V4O5F7 in P1
functional: r2SCAN+U
hole mass (at 25° from [1−11]): 9.6 m_e
hole mass (at 13° from [110]): 39 m_e

NpFeAc2O8 in P-1
functional: r2SCAN+U
hole mass (at 8° from [01−1]): 4.0 m_e
hole mass (at 20° from b): 10 m_e
hole mass (at 6° from the normal to the bc plane): 11 m_e

Ca2ZnF6 in P21/c
functional: r2SCAN
hole mass (normal to the ab plane): 31 m_e

IrK2Cl4F2 in C2/m
functional: r2SCAN
hole mass (at 11° from the normal to the bc plane): 3.1 m_e
hole mass (along b): 3.5 m_e
hole mass (at 11° from c): 6.1 m_e

CuGd4LiO8 in Cmmm
functional: r2SCAN
hole mass (along a): 0.90 m_e
hole mass (along c): 0.90 m_e

SrTiF6 (strontium hexafluorotitanate) in R-3m
functional: r2SCAN
hole mass (in the ab plane): 2.1 m_e
hole mass (along c): 11 m_e

TaCr2Ba3O9 in Ama2
functional: r2SCAN+U
hole mass (along c): 3.0 m_e
hole mass (along b): 3.2 m_e

Y2TiVO6 in P21/c
functional: r2SCAN+U
hole mass (along b): 3.2 m_e
hole mass (at 3° from c): 8.8 m_e
hole mass (at 3° from the normal to the bc plane): 9.3 m_e

AlKB14 in Imma
functional: r2SCAN
hole mass (along b): 0.75 m_e
hole mass (along a): 1.1 m_e
hole mass (along c): 1.4 m_e

Sr3Br5Cl in P2/m
functional: r2SCAN+rVV10
hole mass (along a): 1.1 m_e
hole mass (along b): 2.9 m_e

WF5 (tungsten pentafluoride) in C2/c
functional: r2SCAN+U+rVV10
hole mass (at 4° from c): 3.4 m_e
hole mass (along b): 12 m_e
hole mass (at 4° from the normal to the bc plane): 32 m_e

Zn2Sr2O2TeSe in P3m1
functional: r2SCAN
hole mass (in the ab plane): 0.44 m_e

FeP3O11 in C2/c
functional: r2SCAN+U
hole mass (at 9° from a): 12 m_e
hole mass (along b): 29 m_e

Pb2CeFeO6 in R3
functional: r2SCAN+U
hole mass (in the ab plane): 3.3 m_e

C14H19NO in P2_1
functional: r2SCAN+rVV10
hole mass (at 5° from a): 7.7 m_e
hole mass (at 5° from the normal to the ab plane): 13 m_e
hole mass (along b): 17 m_e

HgRbCs2F5 in Immm
functional: r2SCAN
hole mass (along a): 0.59 m_e

Be2CaP2 in P-3m1
functional: r2SCAN
hole mass (in the ab plane): 0.29 m_e
hole mass (along c): 0.63 m_e

C5H5AgO4 in C2/c
functional: r2SCAN+rVV10
hole mass (along b): 0.99 m_e

Ce2PuSb2N2 in C2/m
functional: r2SCAN
hole mass (at 6° from c): 1.5 m_e
hole mass (along b): 2.2 m_e
hole mass (at 6° from the normal to the bc plane): 19 m_e

RuLi2TeO6 in Pnn2
functional: r2SCAN
hole mass (along b): 1.4 m_e
hole mass (along c): 2.5 m_e
hole mass (along a): 11 m_e

Ba4OI6 in P63mc
functional: r2SCAN+rVV10
hole mass (in the ab plane): 9.5 m_e
hole mass (along c): 6.3 m_e

stannite InZn2CuS4 in I-42m
functional: r2SCAN
hole mass (in the ab plane): 0.99 m_e
hole mass (along c): 1.3 m_e

Ag2TmDyTe4 in Cmm2
functional: r2SCAN+rVV10
hole mass (along c): 0.35 m_e
hole mass (along b): 0.47 m_e
hole mass (along a): 0.49 m_e

SrCa3N2Br2 in Pm
functional: r2SCAN
hole mass (along b): 6.8 m_e
hole mass (at 5° from a): 16 m_e
hole mass (at 5° from the normal to the ab plane): 30 m_e

Cr2PaIO8 in Cmmm
functional: r2SCAN
hole mass (along a): 0.66 m_e
hole mass (along b): 0.81 m_e
hole mass (along c): 9.9 m_e

Rb7H5Se in Cmcm
functional: r2SCAN+rVV10
hole mass (along a): 0.72 m_e

Fe(C4H4N8)(SCN)2·2H2O in P-1
functional: r2SCAN+rVV10
hole mass (at 11° from [11−1]): 2.4 m_e
hole mass (at 5° from [111]): 13 m_e
hole mass (at 14° from [1−10]): 42 m_e

AuYBaSe3 in P2_1/m
functional: r2SCAN+rVV10
hole mass (along b): 0.30 m_e
hole mass (at 2° from the normal to the bc plane): 1.9 m_e
hole mass (at 2° from c): 6.5 m_e

CaSiO3 (calcium metasilicate) in P2_1/m
functional: r2SCAN
hole mass (along b): 2.8 m_e
hole mass (along a): 4.8 m_e

SrLaAuSeS2 in Cmcm
functional: r2SCAN+rVV10
hole mass (along a): 0.66 m_e
hole mass (along c): 1.2 m_e
hole mass (along b): 11 m_e

HgMg3S4 in Pmn2_1
functional: r2SCAN
hole mass (along a): 1.1 m_e
hole mass (along c): 2.5 m_e
hole mass (along b): 3.3 m_e

CrNaP2S6 in P2_1/c
functional: r2SCAN
hole mass (along b): 4.0 m_e
hole mass (at 3° from a): 8.1 m_e
hole mass (at 3° from the normal to the ab plane): 27 m_e